pre-reaction complex for the gas-phase abstraction reaction RhCl(CO)2 + SiH3 → Rh(CO)2 + SiH3Cl, doublet state by PBE0-D3(BJ)//ωB97X-D3(BJ) (remark: not checked against measurements) => enthalpy at 298 K relative to the separated reactants -168.1 kJ/mol